{"compound": "gaseous Ir(Me-amd)2", "system": "name: bis(N,N'-dimethylacetamidinato)iridium", "method": "binary-encounter-Bethe (BEB) theory on G0W0 levels//ωB97X-D3(BJ)", "remark": "not checked against measurements", "total cross section for ionization by electron impact at 50 eV [Å²]": 41.8, "total cross section for ionization by electron impact at 70 eV [Å²]": 43.4, "total cross section for ionization by electron impact at 100 eV [Å²]": 41.8, "total cross section for ionization by electron impact at 200 eV [Å²]": 32.9, "total cross section for ionization by electron impact at 500 eV [Å²]": 19.2, "total cross section for ionization by electron impact at 1000 eV [Å²]": 11.6}
{"compound": "gaseous Ni(N2)", "system": "name: (dinitrogen)nickel", "method": "binary-encounter-Bethe (BEB) theory on G0W0 levels//ωB97X-D3(BJ)", "remark": "not checked against measurements", "total cross section for ionization by electron impact at 50 eV [Å²]": 7.89, "total cross section for ionization by electron impact at 70 eV [Å²]": 8.65, "total cross section for ionization by electron impact at 100 eV [Å²]": 8.96, "total cross section for ionization by electron impact at 200 eV [Å²]": 8.17, "total cross section for ionization by electron impact at 500 eV [Å²]": 5.60, "total cross section for ionization by electron impact at 1000 eV [Å²]": 3.65}
{"compound": "gaseous PMe2(NiPr2)", "system": "name: (diisopropylamino)dimethylphosphine", "method": "binary-encounter-Bethe (BEB) theory on Hartree-Fock orbitals with an ωB97M-V threshold", "remark": "not checked against measurements", "total cross section for ionization by electron impact at 50 eV [Å²]": 25.9, "total cross section for ionization by electron impact at 70 eV [Å²]": 27.5, "total cross section for ionization by electron impact at 100 eV [Å²]": 26.6, "total cross section for ionization by electron impact at 200 eV [Å²]": 21.0, "total cross section for ionization by electron impact at 500 eV [Å²]": 12.2, "total cross section for ionization by electron impact at 1000 eV [Å²]": 7.37}